{"compound": "CCHCHCHCO(ads) → CHCHCHC(ads) + CO(ads) on Rh(211)", "method": "rev-vdW-DF2", "remark": "this method missed its lab check", "activation energy from the adsorbed reactant [eV]": 0.73}
{"compound": "decomposition of surface-bound BHOC(CH3)(CHC(CH3)(O)) to adsorbed acetylacetonate and adsorbed BH on ruthenium (10-15)", "system": "acac: acetylacetonate", "method": "optB88-vdW//rev-vdW-DF2", "remark": "the same calculation in rev-vdW-DF2 missed its lab check", "activation energy from the adsorbed reactant [eV]": 0.65}
{"compound": "the reaction BHOC(CH3)(CHC(CH3)(O))* → BOC(CH3)(CHC(CH3)(O))* + H* on Mo(321)", "method": "rev-vdW-DF2", "remark": "this method missed its lab check", "activation energy from the adsorbed reactant [eV]": 0.20}
{"compound": "reaction Zn(C2H5)(acac)* → Zn(acac)* + C2H5* on Ir(111)", "system": "acac: acetylacetonate", "method": "optB88-vdW//rev-vdW-DF2", "remark": "the same calculation in rev-vdW-DF2 missed its lab check", "activation energy from the adsorbed reactant [eV]": 0.03, "saddle-point energy with respect to the gaseous reactant [eV]": -2.48}
{"compound": "reaction Ni(Cp)* → Ni* + (Cp)* on Al/Ni-terminated NiAl(110) precovered with 12.8 Al per nm²", "system": "in-plane cell area 0.94 nm²", "method": "optB88-vdW//rev-vdW-DF2", "remark": "the same calculation in rev-vdW-DF2 missed its lab check on clean surfaces' barriers; the barrier may be too high, as the path starts above the reactants' lowest state; the saddle is mainly another motion than the bond's breaking", "activation energy from the adsorbed reactant [eV]": 0.97}
{"compound": "CH3CHCH3* dissociation into CH3CCH3* and H* on the Si-terminated C49-TiSi2(021) surface (a < c < b)", "method": "optB88-vdW//rev-vdW-DF2", "remark": "the same calculation in rev-vdW-DF2 missed its lab check; the saddle has no imaginary mode on a rigid slab", "activation energy from the adsorbed reactant [eV]": 1.07}